DFT results

Compound; Space group; Method; Enthalpy of mixing ΔH_mix from the Cm end members In2S3 and In2Se3 [meV per atom]
In4SeS5; Cm; r²SCAN+D3(BJ)-ATM; 3.652